Task: estimate the hybrid DFT (HSE06) result for SrCu2O2 (#141) (uniaxial [110] strain of +1.5%).
Answer: mean transverse strain -0.439 %

Q: What does DFT-PBEsol give for 21R-carborundum (uniaxial [1-100] strain of -3%)?
A: The mean transverse strain is 0.494 %.

Task: estimate the DFT (r2SCAN) result for YbPt5 (P6/mmm) (+2.4% uniaxial strain along [0001]).
Answer: mean transverse strain -0.676 %

Q: What does DFT (r2SCAN) give for TaNbW2Co8 (P3m1) (-3% uniaxial strain along [1-100])?
A: The mean transverse strain is 0.878 %.

Q: What does DFT (r2SCAN) give for HgIn4Sb4Se (#160) (uniaxial [11-20] strain of -0.8%)?
A: The mean transverse strain is 0.228 %.

Q: What does DFT (r2SCAN) give for Pd5Ag2Te (I4mm) (-2.4% uniaxial strain along [001])?
A: The mean transverse strain is 1.182 %.

Task: estimate the r2SCAN+D3(BJ) result for W2Mo2S5Te3 (#156) (uniaxial [11-20] strain of -2.4%).
Answer: mean transverse strain 0.432 %

Task: estimate the DFT-PBEsol result for Hf5Mn4Cu (#123) (uniaxial [110] strain of -2.4%).
Answer: mean transverse strain 0.946 %

Task: estimate the DFT-PBEsol result for ScCr2AlO6 (#146) (uniaxial [0001] strain of -0.8%).
Answer: mean transverse strain 0.232 %

Q: What does hybrid DFT (HSE06) give for Cd2Hg3S5 (R3m) (-2.4% uniaxial strain along [1-100])?
A: The mean transverse strain is 0.863 %.

Q: What does DFT-PBEsol give for CrPt (P4/mmm) (-1% uniaxial strain along [001])?
A: The mean transverse strain is 0.279 %.

Q: What does hybrid DFT (HSE06) give for LaAlS3 (#167) (uniaxial [1-100] strain of +1.5%)?
A: The mean transverse strain is -0.423 %.

Q: What does DFT (r2SCAN) give for Al5As2Sb3 (#166) (uniaxial [0001] strain of -1%)?
A: The mean transverse strain is 0.302 %.

Task: estimate the hybrid DFT (HSE06) result for Zr3GeO8 (#121) (uniaxial [001] strain of -0.8%).
Answer: mean transverse strain 0.160 %

Task: estimate the r2SCAN+rVV10 result for alpha-plumbous oxide (#129) (uniaxial [110] strain of -1%).
Answer: mean transverse strain 0.402 %

Q: What does DFT (r2SCAN) give for Pd2BiTe (P-6m2) (-1.2% uniaxial strain along [1-100])?
A: The mean transverse strain is 0.484 %.

Q: What does DFT (r2SCAN) give for SnSi8C (#160) (uniaxial [11-20] strain of -0.8%)?
A: The mean transverse strain is 0.199 %.

Task: estimate the DFT (r2SCAN) result for Sr3Ta2TiO9 (P-3m1) (-2.4% uniaxial strain along [11-20]).
Answer: mean transverse strain 0.720 %

Task: estimate the DFT (r2SCAN) result for Nb7Ni (R-3m) (-0.5% uniaxial strain along [11-20]).
Answer: mean transverse strain 0.181 %

Task: estimate the DFT (r2SCAN) result for ZrNbGa (#139) (uniaxial [110] strain of +3%).
Answer: mean transverse strain -0.511 %

Q: What does hybrid DFT (HSE06) give for Cs2InH5 (#123) (uniaxial [110] strain of +1%)?
A: The mean transverse strain is -0.294 %.

Task: estimate the DFT (r2SCAN) result for Pt2Cu3Al5 (#123) (uniaxial [110] strain of +1.2%).
Answer: mean transverse strain -0.410 %

Task: estimate the DFT-PBEsol result for PuAl3 (#166) (uniaxial [11-20] strain of +1.2%) (remark: not the ground state).
Answer: mean transverse strain -0.300 %

Task: estimate the DFT (r2SCAN) result for Rh5Pt4 (#139) (uniaxial [110] strain of -0.75%).
Answer: mean transverse strain 0.264 %